| formula | space group | system | functional | d_min(Na–Zn), q = +1 [Å] |
|---|---|---|---|---|
| MgZnSe2 | P-4m2 | interstitial Na, an ordered alloy | DD-RSH-CAM | 2.73 |